Calculated properties

pristine (0001) facet of β-phase Si3N4, As atom (bonded to 3 H, and to Si of the surface) of intact adsorbed AsH3, surface concentration Γ = 0.67 nm⁻² / r2SCAN ΔSCF on r2SCAN+rVV10 geometries (remark: not checked against measurements; the surface is metastable, as it has a lower form; at best metastable, as a reacted form is lower) / As 3d5/2 BE shift from As with 3 bonded H neighbors in AsH3 vapor 0.32 eV / As 3d5/2 XPS shift due to initial-state effects, relative to As with 3 bonded H neighbors in AsH3 vapor 2.24 eV / As 3d5/2 core-level shift minus its initial-state part, relative to As bonded to 3 H in gas-phase AsH3 -1.92 eV
bare, unpassivated (110) GaAs, surface As atom (bonded to 3 Ga, and to Cl of the adsorbate; 0.4 Å below the adsorbate-free surface's top heavy atom) beside reacted Cl2 (split into Cl (on As) and Cl (on Ga)), surface concentration Γ = 0.74 nm⁻² / PBEsol ΔSCF on r2SCAN+rVV10 geometries (remark: its lab check passed, but had no case like this; other products may be lower) / ΔBE(As 3d5/2) vs. the substrate peak 1.07 eV